Relaxed structures from a DFT study of interstitial H near the interface of amorphous ZrO2 on amorphous Al2O3

They can include metastable forms and reference structures, such as a clean host or a free molecule. Learned potentials proposed many of the starting structures, and made any amorphous part.

A periodic cell (Al52HO158Zr40, charge -1), relaxed in r2SCAN:
251
Lattice="11 0 0 0 11 0 0 0 23.5601" pbc="T T T"
O 0.692 4.485 0.129
Zr 0.002 6.539 0.144
Al 3.284 7.086 0.107
Zr 4.626 2.184 0.356
Zr 1.113 9.437 0.383
O 9.605 3.091 0.521
O 7.068 7.248 0.496
O 2.303 0.125 0.576
O 3.707 5.367 0.569
Zr 8.143 1.765 0.82
O 10.074 8.265 1.03
Zr 4.472 9.982 1.013
Zr 8.024 8.907 1.057
O 1.608 7.513 1.322
O 4.372 7.717 1.446
O 8.604 10.914 1.427
O 0.838 1.915 1.649
O 7.426 4.973 1.57
O 6.302 9.814 1.744
Zr 5.337 5.743 1.887
O 4.369 1.014 1.953
O 4.995 3.625 1.986
Zr 0.005 3.781 2.148
O 10.205 5.839 2.105
O 0.733 9.797 2.389
O 6.973 1.592 2.587
Zr 2.076 0.566 2.75
O 3.307 9.829 2.688
Zr 10.643 8.024 3.036
O 1.613 4.298 3.083
O 8.49 8.908 3.11
Zr 2.969 7.893 3.251
Zr 8.29 5.318 3.371
O 3.935 6.099 3.393
O 6.646 6.672 3.374
Zr 7.429 10.758 3.469
Zr 5.192 2.351 3.56
O 9.491 3.577 3.557
O 1.234 7.041 3.95
O 3.304 1.561 4.087
O 9.099 0.724 4.17
O 6.943 3.906 4.206
O 9.383 6.927 4.384
O 6.042 9.522 4.444
O 0.991 0.727 4.467
Zr 2.671 4.955 4.621
O 4.412 3.859 4.712
Zr 7.456 7.918 4.866
Zr 8.349 2.48 5.009
O 10.884 8.948 4.953
O 6.517 1.39 5.117
O 3.431 8.369 5.154
Zr 10.411 10.823 5.508
O 8.442 9.694 5.617
O 1.817 3.367 5.66
O 7.502 5.964 5.722
Zr 2.361 1.384 5.97
Zr 5.822 4.719 6.003
Zr 10.922 7.13 6.039
Zr 4.779 9.431 6.143
O 1.611 5.891 6.174
O 4.179 0.401 6.262
O 10.026 1.944 6.274
O 10.194 5.166 6.29
O 4.165 5.89 6.453
O 7.704 3.445 6.703
O 6.511 8.3 6.662
O 1.32 10.844 6.774
O 4.86 3.227 7.218
Zr 0.735 4.115 7.223
O 1.1 8.073 7.444
Zr 5.757 1.398 7.485
Zr 8.486 5.245 7.533
O 9.358 7.335 7.63
Zr 7.824 9.687 7.568
O 9.937 10.442 7.561
O 7.792 0.801 7.675
Zr 2.884 6.888 7.691
O 1.536 2.306 7.928
O 5.828 10.34 7.933
O 6.42 5.254 8.003
O 3.759 8.732 7.969
Zr 9.572 1.607 8.258
O 9.998 3.739 8.421
Zr 0.751 9.862 8.451
O 1.537 5.448 8.555
O 3.941 0.98 8.828
Zr 5.101 4.168 9.075
O 6.145 2.369 9.292
O 4.099 6.04 9.439
O 10.987 0.716 9.539
O 8.407 9.311 9.493
Zr 4.305 10.056 9.545
O 8.598 5.598 9.563
Zr 2.25 1.771 9.787
O 3.202 3.638 9.795
O 2.185 10.422 9.836
Zr 9.471 7.46 9.895
O 0.069 8.707 10.04
O 8.947 2.188 10.128
O 5.796 8.51 10.156
O 2.303 7.42 10.282
Zr 2.119 5.349 10.507
O 0.811 3.726 10.629
Zr 9.611 4.075 10.615
O 5.811 10.961 10.684
O 5.593 4.022 11.125
O 10.662 6.081 11.079
Zr 4.485 7.284 11.075
Zr 7.283 9.639 11.179
Zr 5.676 1.877 11.275
Zr 10.149 0.887 11.49
O 3.733 1.572 11.458
O 3.684 9.129 11.463
O 8.466 7.858 11.582
Zr 1.559 8.977 11.574
O 1.293 1.458 11.754
O 8.144 0.421 11.933
O 8.246 4.464 12.13
O 3.262 5.932 12.21
O 6.186 6.591 12.186
O 10.186 2.769 12.285
Al 6.534 4.863 12.286
O 10.911 10.12 12.281
Al 0.895 3.191 12.357
Al 2.749 1.243 12.926
Al 10.789 6.3 12.855
O 1.137 7.48 13.014
O 6.385 2.076 13.13
Al 7.573 7.362 13.109
O 7.005 9.116 13.149
O 0.717 4.814 13.184
O 2.086 10.472 13.354
O 2.229 2.923 13.531
Al 8.041 1.351 13.576
O 9.129 6.328 13.67
O 9.796 0.767 13.836
Al 2.757 6.604 13.814
O 4.189 0.661 13.911
O 6.661 4.733 14.04
Al 0.301 10.69 14.041
Al 8.429 4.578 14.135
O 3.518 8.207 14.143
Al 3.522 10.012 14.416
O 8.632 2.846 14.469
O 4.39 5.944 14.669
O 7.084 0.406 14.775
Al 5.553 1.408 14.76
Al 1.53 4.082 14.832
Al 6.88 9.646 14.842
O 6.793 7.383 14.905
O 0.848 1.208 15.048
Al 10.214 2.14 15.068
Al 4.901 7.601 15.196
Al 5.442 4.723 15.295
O 1.948 5.825 15.254
O 5.175 9.504 15.38
O 10.806 9.657 15.38
O 5.2 3 15.53
O 10.815 3.861 15.451
O 8.249 9.173 15.858
O 8.423 5.24 15.967
O 2.925 10.667 15.957
Al 8.219 7.321 16.099
Al 2.169 1.287 16.228
O 2.341 3.168 16.167
O 10 7.09 16.371
O 9.637 1.253 16.494
Al 9.312 10.45 16.538
Al 10.22 5.189 16.601
O 5.208 0.859 16.686
Al 0.059 8.483 16.678
O 4.388 7.468 16.879
Al 2.185 6.238 17.001
O 5.873 4.974 17.062
Al 4.361 10.323 17.084
Al 5.442 2.484 17.257
O 1.627 7.925 17.334
O 7.197 2.849 17.541
Al 7.632 4.664 17.508
O 0.67 5.493 17.557
Al 8.509 1.697 17.747
O 7.389 7.191 17.689
O 8.012 0.021 17.806
O 10.347 9.723 17.804
O 2.526 1.517 17.919
Al 2.521 3.359 17.95
Al 5.67 7.738 18.019
O 9.532 4.331 18.076
O 3.166 5.209 18.058
O 5.657 9.502 18.12
O 3.105 10.043 18.407
O 4.385 3.207 18.527
Al 4.884 5.057 18.604
Al 2.185 8.67 18.866
Al 7.017 10.219 18.968
O 1.135 3.519 19.117
Al 0.12 5.025 19.235
O 9.119 2.061 19.331
O 7.6 5.114 19.256
O 5.338 6.658 19.356
Al 10.744 10.38 19.41
Al 2.865 0.509 19.483
H 4.63 0.82 19.483
Al 8.011 6.929 19.469
O 9.745 6.802 19.642
O 0.91 0.614 19.693
O 7.714 8.796 19.715
Al 8.781 3.829 19.776
O 0.693 8.952 19.797
O 1.101 6.188 20.197
O 3.024 7.854 20.163
O 6.784 0.37 20.339
Al 0.989 2.256 20.363
O 5.301 4.473 20.399
O 2.724 2.03 20.498
Al 3.96 3.229 20.551
Al 0.011 7.535 20.573
O 9.486 10.772 20.56
Al 8.282 1.276 20.741
O 10.218 4.232 20.734
Al 2.663 6.278 21.023
O 3.425 10.517 20.991
O 7.81 3.038 21.062
Al 5.087 0.292 21.226
Al 5.686 6.092 21.168
O 7.259 6.938 21.206
O 2.964 4.517 21.363
Al 7.193 8.687 21.404
Al 3.867 8.83 21.426
O 5.578 9.329 21.521
O 5.021 2.276 21.62
Al 6.358 3.451 21.859
O 4.29 6.928 21.968
O 0.406 2.381 22.076
O 0.036 8.052 22.282
Al 9.525 10.594 22.307
O 8.528 1.022 22.5
Al 10.313 3.824 22.538
O 6.325 5.056 22.593
O 8.341 9.307 22.589
O 1.924 6.338 22.684
O 9.375 5.483 22.936
O 5.031 0.299 23.113
Al 2.461 4.509 23.12
O 3.081 8.857 23.121
O 0.054 10.923 23.072
O 2.728 2.741 23.444
Al 1.245 1.498 23.465
O 6.58 2.667 23.506
Al 7.703 5.71 23.491

A periodic cell (Al52HO158Zr40, charge +1), relaxed in r2SCAN:
251
Lattice="11 0 0 0 11 0 0 0 23.5601" pbc="T T T"
O 0.697 4.494 0.139
Al 3.263 7.122 0.108
Zr 0.008 6.547 0.163
Zr 4.619 2.225 0.431
Zr 1.115 9.454 0.398
O 9.604 3.08 0.522
O 7.095 7.256 0.465
O 2.313 0.136 0.583
O 3.713 5.396 0.559
Zr 8.128 1.771 0.838
O 10.104 8.282 1.054
Zr 8.039 8.905 1.082
Zr 4.485 9.963 1.064
O 1.665 7.536 1.27
O 4.377 7.756 1.428
O 8.61 10.92 1.412
O 7.424 4.981 1.587
O 0.846 1.928 1.662
O 6.316 9.807 1.777
Zr 5.338 5.765 1.888
O 4.345 1.048 1.999
O 4.995 3.645 1.994
O 10.209 5.853 2.11
Zr 0 3.791 2.162
O 0.766 9.797 2.4
O 6.962 1.596 2.595
O 3.333 9.855 2.728
Zr 2.084 0.586 2.772
O 1.619 4.312 3.063
Zr 10.646 8.036 3.066
O 8.502 8.929 3.126
Zr 2.978 7.916 3.274
Zr 8.285 5.336 3.396
O 3.942 6.128 3.386
O 6.649 6.703 3.362
Zr 7.423 10.768 3.481
Zr 5.186 2.37 3.594
O 9.489 3.593 3.572
O 1.256 7.042 3.913
O 3.305 1.579 4.122
O 9.083 0.734 4.194
O 6.936 3.913 4.208
O 9.39 6.947 4.396
O 0.981 0.746 4.467
O 6.039 9.555 4.466
Zr 2.648 4.988 4.611
O 4.397 3.901 4.688
Zr 7.452 7.937 4.877
Zr 8.36 2.498 5.022
O 10.905 8.955 4.967
O 6.492 1.421 5.142
O 3.428 8.368 5.186
Zr 10.413 10.83 5.52
O 1.798 3.399 5.644
O 8.457 9.681 5.632
O 7.517 5.971 5.69
Zr 2.343 1.416 5.978
Zr 5.817 4.752 5.969
Zr 10.886 7.149 6.079
O 1.586 5.92 6.171
Zr 4.773 9.453 6.163
O 4.153 0.425 6.313
O 10.043 1.97 6.278
O 10.181 5.171 6.295
O 4.147 5.899 6.452
O 7.7 3.457 6.71
O 6.503 8.311 6.67
O 1.309 10.864 6.774
O 4.854 3.263 7.177
Zr 0.734 4.132 7.22
Zr 5.772 1.435 7.426
Zr 8.483 5.249 7.538
O 1.095 8.095 7.458
O 7.796 0.813 7.634
O 9.365 7.334 7.644
Zr 7.82 9.7 7.577
O 9.935 10.457 7.576
Zr 2.874 6.914 7.67
O 1.586 2.333 7.92
O 5.832 10.372 7.936
O 6.419 5.321 7.958
O 3.755 8.757 7.982
Zr 9.559 1.623 8.25
O 10.004 3.746 8.432
Zr 0.761 9.881 8.452
O 1.535 5.469 8.556
O 4.029 1.047 8.934
Zr 5.084 4.254 9.004
O 6.202 2.464 9.195
O 4.083 6.09 9.426
O 0.013 0.753 9.519
O 8.402 9.304 9.497
Zr 4.324 10.069 9.548
O 8.595 5.6 9.572
Zr 2.25 1.794 9.792
O 3.214 3.664 9.788
O 2.206 10.45 9.827
Zr 9.476 7.463 9.912
O 0.067 8.733 10.05
O 8.935 2.182 10.123
O 5.789 8.521 10.165
O 2.287 7.426 10.329
Zr 2.12 5.353 10.504
O 0.813 3.725 10.646
Zr 9.603 4.067 10.614
O 5.838 10.979 10.71
O 5.598 4.093 11.043
Zr 5.594 1.927 11.057
O 10.661 6.09 11.096
Zr 4.48 7.296 11.089
Zr 7.293 9.635 11.189
Zr 10.183 0.856 11.45
O 3.69 1.628 11.477
O 3.685 9.146 11.477
O 8.464 7.866 11.604
Zr 1.566 8.973 11.576
O 1.273 1.449 11.766
O 8.224 0.351 11.938
O 8.253 4.489 12.144
O 3.265 5.93 12.233
O 6.177 6.598 12.214
O 10.158 2.731 12.279
Al 6.531 4.866 12.251
O 10.926 10.109 12.302
Al 0.863 3.186 12.37
Al 2.713 1.241 12.918
O 6.462 2.13 12.892
Al 10.78 6.305 12.872
O 1.145 7.478 13.049
Al 7.562 7.374 13.124
O 0.666 4.795 13.213
O 6.973 9.124 13.176
O 2.095 10.478 13.39
Al 8.103 1.369 13.496
O 2.201 2.913 13.552
O 9.11 6.342 13.697
Al 2.747 6.621 13.82
O 4.201 0.681 13.865
O 9.786 0.741 13.882
O 6.617 4.662 14.019
Al 0.293 10.672 14.049
Al 8.406 4.575 14.111
O 3.571 8.215 14.162
Al 5.607 1.573 14.347
Al 3.555 10.033 14.409
O 8.626 2.844 14.457
O 7.006 0.517 14.719
O 4.373 5.919 14.745
Al 1.508 4.074 14.834
Al 6.87 9.745 14.827
O 6.775 7.335 14.917
O 0.839 1.189 15.063
Al 10.199 2.124 15.081
O 1.931 5.816 15.249
Al 4.933 7.582 15.203
Al 5.419 4.661 15.281
O 5.199 9.574 15.44
O 10.804 9.646 15.406
O 5.226 2.862 15.51
O 10.816 3.825 15.486
O 8.218 9.198 15.831
O 8.405 5.214 15.96
O 3 10.715 15.967
Al 8.201 7.318 16.081
Al 2.152 1.289 16.21
O 2.353 3.15 16.185
O 9.973 7.075 16.383
O 9.656 1.224 16.516
Al 9.327 10.428 16.526
Al 10.206 5.168 16.595
Al 0.04 8.454 16.686
O 4.396 7.575 16.892
Al 2.157 6.213 16.986
O 5.841 4.813 17.076
Al 4.332 10.121 17.114
Al 5.524 2.591 17.271
O 1.612 7.898 17.331
O 4.959 0.886 17.412
O 7.258 2.82 17.529
Al 7.661 4.641 17.509
O 0.661 5.469 17.549
H 4.011 1.183 17.678
O 7.38 7.157 17.688
O 7.987 0.001 17.801
Al 8.542 1.66 17.769
O 10.317 9.687 17.821
O 2.556 1.493 17.934
Al 2.522 3.391 17.961
O 3.179 5.209 18.031
O 9.531 4.323 18.083
Al 5.684 7.707 18.052
O 5.636 9.456 18.212
O 3.007 10.024 18.41
O 4.371 3.188 18.569
Al 4.875 5.02 18.649
Al 2.14 8.609 18.877
Al 7.02 10.195 18.99
O 1.144 3.518 19.117
Al 0.115 5.04 19.237
O 9.134 2.043 19.35
O 7.591 5.089 19.25
O 5.326 6.616 19.363
Al 10.679 10.349 19.427
Al 2.658 0.437 19.507
Al 8.026 6.899 19.473
O 9.763 6.764 19.642
O 0.841 0.614 19.717
O 7.719 8.777 19.747
Al 8.791 3.819 19.786
O 0.675 8.955 19.823
O 1.139 6.215 20.153
O 3.046 7.896 20.177
O 6.704 0.413 20.29
Al 0.967 2.293 20.389
O 5.298 4.441 20.437
O 2.724 1.976 20.462
Al 3.944 3.202 20.596
Al 0.011 7.516 20.596
O 9.431 10.765 20.571
Al 8.256 1.278 20.744
O 10.243 4.214 20.733
O 3.728 10.605 20.786
Al 2.685 6.293 21.027
O 7.806 3.034 21.058
Al 5.698 6.061 21.196
O 7.275 6.893 21.193
O 2.947 4.504 21.353
Al 3.957 8.842 21.407
Al 5.268 0.255 21.455
Al 7.25 8.624 21.461
O 5.047 2.204 21.583
O 5.665 9.33 21.671
Al 6.354 3.435 21.867
O 4.309 6.933 21.951
O 0.419 2.389 22.093
O 0.025 8.038 22.288
Al 9.512 10.609 22.333
O 8.463 1.004 22.499
Al 10.319 3.834 22.56
O 6.334 5.042 22.61
O 8.393 9.279 22.612
O 1.927 6.34 22.664
O 9.385 5.477 22.936
Al 2.461 4.529 23.129
O 3.102 8.908 23.053
O 0.059 10.937 23.061
O 5.093 0.322 23.227
O 2.739 2.755 23.433
Al 1.249 1.513 23.492
O 6.565 2.668 23.508
Al 7.717 5.694 23.512

A periodic cell (Al52HO158Zr40, net moment 1 μB), relaxed in r2SCAN:
251
Lattice="11 0 0 0 11 0 0 0 23.5601" pbc="T T T"
O 0.71 4.486 0.134
Zr 0.008 6.54 0.145
Al 3.276 7.098 0.053
Zr 4.631 2.238 0.427
O 7.141 7.253 0.423
Zr 1.211 9.381 0.436
O 9.633 3.063 0.523
O 3.73 5.385 0.514
O 2.384 0.117 0.661
Zr 8.148 1.777 0.847
O 10.155 8.302 1.073
Zr 8.026 8.903 1.077
Zr 4.372 9.966 1.067
O 1.693 7.396 1.238
O 4.36 7.777 1.383
O 8.623 10.935 1.442
O 7.415 4.976 1.584
O 0.871 1.907 1.685
O 6.31 9.811 1.731
Zr 5.278 5.792 1.932
O 4.359 1.138 2.026
O 5.005 3.693 1.974
O 10.168 5.836 2.11
Zr 0.005 3.767 2.161
O 0.999 9.601 2.526
O 6.98 1.643 2.613
Zr 2.167 0.591 2.83
O 3.537 9.994 2.945
O 1.612 4.315 3.054
Zr 10.621 7.988 3.087
Zr 2.844 8.056 3.115
O 8.482 8.925 3.125
O 3.854 6.224 3.34
Zr 8.28 5.326 3.374
O 6.63 6.686 3.375
Zr 7.366 10.767 3.4
Zr 5.175 2.449 3.599
O 9.474 3.562 3.561
O 1.206 6.985 3.914
O 3.296 1.685 4.154
O 6.933 3.924 4.221
O 9.008 0.673 4.263
O 9.359 6.934 4.413
O 0.982 0.739 4.476
O 6.065 9.589 4.479
O 4.389 4.031 4.634
Zr 2.599 5.114 4.57
Zr 7.432 7.94 4.891
Zr 8.331 2.486 5.023
O 10.909 8.949 4.977
O 3.365 8.394 5.141
O 6.416 1.484 5.17
Zr 10.404 10.811 5.538
O 1.801 3.462 5.641
O 7.493 5.984 5.731
O 8.509 9.556 5.709
Zr 2.311 1.464 5.987
Zr 5.788 4.79 5.97
Zr 10.861 7.163 6.093
Zr 4.694 9.447 6.099
O 1.566 5.962 6.202
O 4.097 0.432 6.307
O 10.046 1.98 6.271
O 10.168 5.177 6.295
O 4.138 5.942 6.484
O 7.709 3.451 6.719
O 6.438 8.318 6.663
O 1.285 10.891 6.794
O 4.821 3.278 7.15
Zr 0.727 4.155 7.209
Zr 5.74 1.435 7.371
Zr 8.468 5.241 7.544
O 1.06 8.113 7.483
O 7.771 0.81 7.573
Zr 7.767 9.693 7.579
O 9.914 10.481 7.598
Zr 2.849 6.934 7.688
O 9.36 7.308 7.684
O 1.59 2.36 7.915
O 5.794 10.393 7.932
O 6.406 5.314 7.979
O 3.72 8.779 7.976
Zr 9.521 1.631 8.225
O 9.996 3.747 8.435
Zr 0.741 9.9 8.456
O 1.518 5.476 8.575
O 3.998 1.057 8.937
Zr 5.059 4.249 8.987
O 6.173 2.459 9.164
O 4.067 6.089 9.435
O 0.008 0.789 9.511
O 8.388 9.301 9.491
Zr 4.31 10.079 9.527
O 8.577 5.589 9.587
Zr 2.228 1.798 9.788
O 3.196 3.667 9.809
O 2.188 10.453 9.842
Zr 9.475 7.457 9.902
O 8.902 2.178 10.113
O 0.052 8.745 10.062
O 5.778 8.518 10.153
O 2.278 7.428 10.336
Zr 2.102 5.35 10.512
O 0.793 3.717 10.643
Zr 9.589 4.057 10.599
O 5.83 10.977 10.706
Zr 5.576 1.927 11.027
O 5.596 4.09 11.027
O 10.664 6.089 11.088
Zr 4.47 7.298 11.084
Zr 7.281 9.627 11.176
Zr 10.174 0.846 11.431
O 3.677 1.623 11.473
O 3.683 9.148 11.473
O 8.454 7.859 11.593
Zr 1.563 8.979 11.568
O 1.256 1.443 11.768
O 8.222 0.34 11.93
O 8.246 4.487 12.146
Al 6.523 4.864 12.239
O 3.264 5.929 12.243
O 6.168 6.597 12.212
O 10.136 2.714 12.271
O 10.917 10.107 12.302
Al 0.841 3.177 12.362
Al 2.701 1.24 12.91
O 6.454 2.126 12.868
Al 10.774 6.303 12.863
Al 7.561 7.37 13.114
O 1.139 7.474 13.052
O 0.647 4.786 13.201
O 6.98 9.12 13.169
O 2.095 10.471 13.374
Al 8.102 1.374 13.476
O 2.192 2.914 13.534
O 9.106 6.343 13.692
Al 2.741 6.626 13.819
O 4.183 0.699 13.873
O 9.776 0.732 13.885
O 6.604 4.658 14.009
Al 0.288 10.665 14.038
Al 8.396 4.571 14.096
O 3.573 8.213 14.15
Al 5.605 1.58 14.33
Al 3.559 10.032 14.389
O 8.621 2.841 14.45
O 7.007 0.529 14.705
Al 1.505 4.055 14.819
O 4.372 5.934 14.79
Al 6.889 9.76 14.81
O 6.782 7.328 14.912
O 0.844 1.175 15.044
Al 10.195 2.112 15.071
O 1.922 5.796 15.232
Al 4.946 7.603 15.192
Al 5.428 4.667 15.29
O 5.218 9.582 15.392
O 10.81 9.639 15.401
O 5.236 2.862 15.51
O 10.816 3.806 15.469
O 8.227 9.201 15.82
O 8.405 5.202 15.95
O 2.994 10.665 15.956
Al 8.209 7.315 16.069
Al 2.162 1.252 16.191
O 2.354 3.123 16.164
O 9.98 7.061 16.369
O 9.668 1.22 16.514
Al 9.338 10.424 16.53
Al 10.197 5.141 16.579
Al 0.045 8.442 16.675
O 4.414 7.708 16.889
Al 2.129 6.175 16.97
O 5.869 4.845 17.063
Al 4.337 10.021 17.097
Al 5.529 2.522 17.257
O 1.613 7.865 17.311
O 4.963 0.829 17.372
O 7.252 2.795 17.529
Al 7.669 4.614 17.502
O 0.65 5.428 17.531
H 4.015 1.119 17.634
O 7.405 7.173 17.683
Al 8.562 1.658 17.774
O 10.335 9.676 17.819
O 8.01 10.996 17.804
O 2.57 1.462 17.91
Al 2.54 3.357 17.939
O 3.195 5.196 17.986
O 9.525 4.267 18.052
Al 5.715 7.714 18.053
O 5.671 9.458 18.238
O 3.011 9.991 18.392
O 4.385 3.167 18.524
Al 4.889 5.002 18.619
Al 2.152 8.574 18.857
Al 7.058 10.19 19.007
O 1.167 3.49 19.102
Al 0.136 5.011 19.226
O 7.619 5.079 19.239
O 5.343 6.597 19.329
O 9.162 2.023 19.352
Al 10.71 10.326 19.432
Al 2.69 0.41 19.486
Al 8.061 6.894 19.456
O 9.798 6.718 19.593
O 0.877 0.589 19.709
O 7.795 8.782 19.749
Al 8.812 3.803 19.78
O 0.695 8.921 19.811
O 1.179 6.198 20.096
O 3.087 7.866 20.131
O 6.754 0.404 20.309
O 2.76 1.954 20.433
Al 1.002 2.268 20.388
O 5.313 4.423 20.392
Al 3.972 3.184 20.582
Al 0.03 7.474 20.568
O 9.494 10.759 20.601
O 10.27 4.205 20.716
O 3.773 10.589 20.747
Al 8.31 1.256 20.765
Al 2.716 6.27 20.99
O 7.844 3.016 21.059
Al 5.732 6.04 21.16
O 7.298 6.894 21.155
O 2.966 4.478 21.325
Al 3.996 8.82 21.36
Al 5.294 0.238 21.462
Al 7.299 8.621 21.463
O 5.081 2.193 21.557
O 5.703 9.319 21.637
Al 6.386 3.411 21.855
O 4.34 6.904 21.909
O 0.445 2.375 22.088
O 10.972 7.974 22.25
Al 9.595 10.605 22.37
O 8.534 1.002 22.519
Al 10.34 3.817 22.556
O 6.371 5.024 22.561
O 1.935 6.317 22.605
O 8.428 9.299 22.621
O 9.385 5.433 22.929
O 3.094 8.872 22.951
Al 2.464 4.516 23.104
O 0.147 10.94 23.105
O 5.062 0.324 23.224
O 2.747 2.739 23.417
Al 1.267 1.473 23.518
O 6.588 2.655 23.497
Al 7.722 5.664 23.515
